| Formula | Symmetry | System | Method | Remark | Result |
|---|---|---|---|---|---|
| Hf1 S1 Se1 | - | neutral V_Se in a sheet, 36 atoms/cell | PBE | doubtful | total magnetization of the cell 0.000 μ_B |
| Ca1 Lu1 Na3 Se4 | P-43m, cubic | neutral Na_Lu, 36 atoms/cell | PBEsol | - | total magnetization of the cell 2 μ_B; highest spin magnetic moment among all atomic sites 0.133 μ_B |
| Co1 Si1 V1 | I-4m2, tetragonal | neutral v_V, biaxial ε∥ = -1%, (001) plane in the ordered lattice's basis, cell size 24 atoms | PBEsol | doubtful: the moment doesn't fit the electron count, so bands are partly filled on this k-mesh | total magnetization of the cell 0.754 μ_B; highest spin magnetic moment among all atomic sites 0.154 μ_B |
| Mg3As2 | P42/nmc | neutral As vacancy (site 1 of 3), 40-atom cell | rSCAN | - | total magnetization of the cell 1 μ_B; highest spin magnetic moment among all atomic sites 0.037 μ_B |
| β-silicon nitride | P63/m, hexagonal | neutral V_Si, 28 atoms/cell | PBE+D3 | - | total magnetization of the cell 3.998 μ_B; highest spin magnetic moment among all atomic sites 0.999 μ_B |
| zinc-blende Si0.5Sn0.5 | - | neutral V_Si, 32 atoms/cell | PW91 | doubtful: the moment doesn't fit the electron count, so bands are partly filled on this k-mesh | total magnetization of the cell 0.571 μ_B; highest spin magnetic moment among all atomic sites 0.064 μ_B |
| Ga2 N1 P1 | P3m1, trigonal | neutral V_Ga (next to 4 N), 32 atoms/cell | LDA | doubtful: the moment doesn't fit the electron count, so bands are partly filled on this k-mesh | total magnetization of the cell 1.749 μ_B; highest spin magnetic moment among all atomic sites 0.178 μ_B |
| As2 Ga1 In2 Sb1 | Cm, monoclinic | neutral V_Ga, 30 atoms/cell | HSE06 | - | total magnetization of the cell 1 μ_B; highest spin magnetic moment among all atomic sites 0.162 μ_B |
| Ca1 Pb1 Te2 | P4/mmm, tetragonal | neutral V_Te (next to 4 Ca and 2 Pb), 32 atoms/cell | WC | doubtful | total magnetization of the cell 0.492 μ_B; highest spin magnetic moment among all atomic sites 0.079 μ_B |
| Rb2CaSnCl6 | R3 | neutral Cl vacancy (site 1 of 2), 30-atom cell | PBE | - | total magnetization of the cell 1 μ_B; highest spin magnetic moment among all atomic sites 0.224 μ_B |
| ordered Zr0.25Ti0.75O2 | C222, orthorhombic | neutral V_O (site 1 of 3), 36 atoms/cell | PBEsol | doubtful: the moment doesn't fit the electron count, so bands are partly filled on this k-mesh | total magnetization of the cell 1.334 μ_B; highest spin magnetic moment among all atomic sites 0.225 μ_B |
| ordered Ga0.5Al0.5N | P3m1, trigonal | Pb_Ga (site 1 of 2), 25% Pb doping | r2SCAN+D3(BJ) | doubtful: the moment doesn't fit the electron count, so bands are partly filled on this k-mesh | total magnetization of the cell 0.829 μ_B; highest spin magnetic moment among all atomic sites 0.151 μ_B |
| ilmenite-type MgMnO3 | - | In_Mg, 1-in-8 replacement | PBEsol | doubtful: the moment doesn't fit the electron count, so bands are partly filled on this k-mesh | total magnetization of the cell 0.799 μ_B; highest spin magnetic moment among all atomic sites 2.731 μ_B |
| fergusonite yttrium niobate | - | N_O (4-fold site), 6.25% N doping | PBEsol | - | total magnetization of the cell 1 μ_B; highest spin magnetic moment among all atomic sites 0.491 μ_B |
| ordered Ge0.25Si0.75 | P3m1, trigonal | P_Si (site 6 of 9), 11.1% P doping | optB86b-vdW | doubtful | total magnetization of the cell 0.145 μ_B; highest spin magnetic moment among all atomic sites 0.020 μ_B |
| Ga3 In1 Se3 Te1 | P3m1, trigonal | P_Te, ε_biaxial = -0.75%, strain plane (0001) in the ordered-cell basis, doping level 1/4 | PBE0 | doubtful | total magnetization of the cell 0.500 μ_B; highest spin magnetic moment among all atomic sites 0.087 μ_B |